When γ-Bi₂MoO₆(100) with a tetragonal BaTiO₃(110) overlayer is calculated with r2SCAN+rVV10, the work of separation W_sep is 1.93 J/m², the minimum interfacial distance is 1.96 Å and the dipole-induced potential shift at the interface is -0.65 eV.

We ran r2SCAN+rVV10 on cubic MnS(100) with an α-Cr₂O₃(011̄2) overlayer and found that its work of separation W_sep is 2.00 J/m², its minimum interfacial distance is 2.08 Å and its dipole-induced potential shift at the interface is 0.06 eV.

We ran r2SCAN+rVV10 on rhombohedral PrAlO₃(101̄1) with a trigonal SrGeTeO₆(112̄0) overlayer and found that its work of separation W_sep is 1.89 J/m², its minimum interfacial distance is 1.83 Å and its dipole-induced potential shift at the interface is -0.63 eV.

When F-43m BAs(111)B on Fd-3m Ge(111) is calculated with r2SCAN+rVV10, the work of separation W_sep is 1.84 J/m², the minimum interfacial distance is 2.02 Å and the dipole-induced potential shift at the interface is -0.12 eV.

We ran r2SCAN+rVV10 on hexagonal Pr(0001) with a hexagonal Sm(0001) overlayer and found that its work of separation W_sep is 1.95 J/m², its minimum interfacial distance is 3.56 Å and its contact potential difference Φ(Sm) − Φ(Pr) is -0.04 eV.

When perovskite SrBiO₃(011) with a monoclinic V₂O₅(001) overlayer is calculated with r2SCAN+rVV10, the work of separation W_sep is 0.73 J/m², the minimum interfacial distance is 2.55 Å and the dipole-induced potential shift at the interface is 3.68 eV.

When Al3Sc(111) on TiSi2(001) (C54 structure) is calculated with r2SCAN+rVV10, the work of separation W_sep is 2.91 J/m², the adhesion energy W_ad (capped at twice the metal's surface energy) is 2.91 J/m², the contact angle θ is 20 ° and the metal–substrate distance is 2.17 Å.

When bilayer NbMoS4 is calculated with r2SCAN+rVV10 (remark: this method failed a lab check: work of separation), the ideal work of separation is 0.382 J/m².